[HSEsol] full-Heusler YPd2Sn, under 7.5 GPa pressure: lowest optical phonon at the zone centre (negative if imaginary) = 77.83 cm⁻¹
[r²SCAN] HgZnS2 (Pmn2_1, No. 31): mean electron effective mass = 0.11 electron masses
[r²SCAN] Pb2CdSnSe4 (R-3m, No. 166): calculated smallest direct gap = 0.493 eV
[r²SCAN+SOC] LaYCu2In6 (Amm2, No. 38): density of states within about 0.2 eV of the Fermi level = 0.258 states/eV per atom
[TPSS] NiRhAl3 (Cmcm, No. 63) (remark: doubtful: it includes the strain energy of another functional's geometry): energy of mixing from Ni2Al3 and Rh2Al3 in the I4/mmm structure = 15.42 meV/atom
[PBEsol] magnesium aluminium oxide spinel (Fd-3m, No. 227), -4.5% axial strain along [111] at fixed cross-section: energy relative to the unstrained cell = 24.80 meV/atom, uniaxial stress, positive in tension = -18.52 GPa
[rVV10] CuAgAl2C2O2Cl8 (P1, No. 1): volume = 23.5 Å³ per atom
[PBEsol] Ta2Pd (I4/mcm): resistivity times mean free path, ρλ (in the basal plane) = 14.24 10⁻¹⁶ Ω m², resistivity times mean free path, ρλ (along c) = 9.130 10⁻¹⁶ Ω m², Poisson's ratio (Hill average) = 0.361, longitudinal speed of sound in a polycrystal = 4.600 km/s, transverse speed of sound in a polycrystal = 2.146 km/s, elastic Debye temperature = 279.8 K
[PET-MAD-S 1.6 (machine-learned potential)] AgInZrSe3 (P2_1/m, No. 11): volume = 25.5 Å³ per atom
[SG4] HgZn3S2Te2 (P3m1, No. 156): formation energy = -0.34 eV per atom
[GW (G0W0 from r²SCAN)] ScHOSe (P21/m): calculated smallest direct gap = 3.531 eV
[SevenNet-l3i5 (machine-learned potential)] CaPbZr2O6 (Imm2, No. 44): formation energy = -2.82 eV per atom